N_O in low-density a-InGaZnO4 (4.75 g/cm³) (O site originally coordinated by two Ga (1.86, 1.89 Å) and one In (2.23 Å), Fermi level at the CBM, referenced to ½N2 and ½O2) was studied in DFT-HSE06 (remark: a learned potential made the glass; not checked against measurements, and a related check on crystals missed; one site in one model), where its ΔE_f (charge -1) equals 3.44 eV.
Ti(NH2)Br3* on N/Ti-terminated TiN(100) was studied in RPBE//rev-vdW-DF2 (remark: the same calculation in rev-vdW-DF2 missed its lab check), where its ΔE_f [Ti(s), HBr(g), NH3(g), H2(g) reference] equals -6.05 eV.
surface-bound SiClN(CH3)2 on silicon-terminated CoSi2(111) was studied in RPBE//rev-vdW-DF2 (remark: the same calculation in rev-vdW-DF2 missed its lab check), where its E_form relative to CH4, NH3, SiH4, HCl and H2 gases equals 1.01 eV.
Within optB88-vdW//rev-vdW-DF2, W((CH3)3CN)(N(CH3)2)2 adsorbed on Si-terminated tetragonal WSi2(112) (remark: the same calculation in rev-vdW-DF2 missed its lab check) is found to have a ΔE_f [W(s), CH4(g), NH3(g), H2(g) reference] of 3.76 eV.
SiSiSi adsorbed on Ru(10-15) was studied in optB88-vdW//rev-vdW-DF2 (remark: the same calculation in rev-vdW-DF2 missed its lab check; an adsorbate's atoms are at most weakly bonded to each other; some starts fell apart, so it may be short-lived), where its formation energy ΔE_f with respect to gaseous SiH4 and H2 equals -5.88 eV.
Within r²SCAN+rVV10//rev-vdW-DF2, adsorbed BOC(CH3)(CHC(CH3)(O)) on Ni(111) (remark: the same calculation in rev-vdW-DF2 missed its lab check; some starts fell apart, so it may be short-lived) is found to have a formation energy referenced to gas-phase BH3, H2O, CH4 and H2 of 3.09 eV.
atomic O adsorbed on Mo(110) precovered with 10.7 O per nm² (1.12 nm² cell) was studied in r²SCAN+rVV10//rev-vdW-DF2 (remark: the same calculation in rev-vdW-DF2 missed its lab check on clean surfaces; the layer has a lower arrangement that the search missed), where its formation energy ΔE_f with respect to gaseous H2O and H2 equals -1.43 eV and its ΔΔE_ads vs. clean surface (positive = weaker binding) equals 0.48 eV.
Within optB88-vdW//rev-vdW-DF2, Rh(cyclo[CH2CHCHCHCHCH])(EtCp) adsorbed on Rh(211) (remark: the same calculation in rev-vdW-DF2 missed its lab check; a bond is so stretched that an adsorbate may be little more than its pieces; some starts fell apart, so it may be short-lived) is found to have a ΔE_f (vs. Rh(s), CH4(g), H2(g)) of 9.06 eV.
the Cl_O defect in a-In-Ga-O (In/Ga = 1/1) (averaged over sites, Fermi level at E_C, chemical potentials from ½Cl2 and ½O2) was studied in HISS (remark: a learned potential made the glass; not checked against measurements), where its ΔE_f (charge +1) equals 2.56 eV.
Within DFT-HSE06, H at an interstitial site in amorphous In-Ga oxide (In:Ga = 1:2 at. ratio) (7-site average, 2 In and 1 Ga neighboring the hydroxyl O, E_F = E_C, ½H2 reference) (remark: a learned potential made the glass; not checked against measurements) is found to have a ΔE_f (charge +1) of -0.41 eV.
a water interstitial (H2O or 2 OH) in amorphous In-Ga-Zn oxide of atomic ratio In:Ga:Zn = 3:1:2 (at a site beside a void where it rests at charge 0 as two hydroxyls, with O bonded to Zn at 1.90 Å, Zn at 1.96 Å, and O bonded to Zn at 1.93 Å, Zn at 2.04 Å, Zn at 2.13 Å, Fermi level at the conduction band minimum, against water vapour) was studied in DD-PBE0 (remark: a learned potential made the glass; not checked against measurements, and a related check on crystals missed; without dispersion; one site in one model; includes a lasting rearrangement of the glass), where its ΔE_f (charge 0) equals -1.73 eV.
a single H atom bound to the Co/Si-terminated CoSi(100) slab already carrying 15.4 extra Si adatoms per nm² (1.17 nm² surface supercell) was studied in RPBE//rev-vdW-DF2 (remark: the same calculation in rev-vdW-DF2 missed its lab check on clean surfaces; the surface itself rearranges; the layer rearranges into a higher form than its reference, and a lower one may exist), where its formation energy relative to H2(g) equals -0.36 eV and its ΔΔE_ads vs. clean surface (positive = weaker binding) equals -0.24 eV.